Calculated properties

PET-OMat-S (machine-learned potential) gives ZrPdTe4 (space group P-3m1) an elastic stiffness coefficient c44 of 9.65 GPa, a Poisson's ratio (Voigt–Reuss–Hill average) of 0.298, a longitudinal sound speed in the polycrystalline material of 2.667 km s⁻¹, a transverse elastic wave velocity in the polycrystal of 1.429 km s⁻¹ and a Debye characteristic temperature from elastic data of 155.5 K.